DFT results

According to r2SCAN, PbHg3SSe3 in P3m1 (-1.5% biaxial strain in the (0001) plane) has a total energy per atom referenced to zero strain of 3.214 meV atom⁻¹ and an average of the two in-plane principal stresses (tension taken as positive) of -1.096 GPa.

At the r2SCAN level, Mn3IrRhSe8 in Cm (at 2 GPa) (remark: not the ground state) shows a magnetic moment of 0.85 μ_B/atom.

At the LDA level, Al3GaGe4Se4 in C2/m shows a cell volume per atom of 23.4 Å3/atom.

According to r²SCAN+D3(BJ), C8H4As2 in P21/c has a hole effective mass mh* harmonically averaged over directions of 1.340 m0.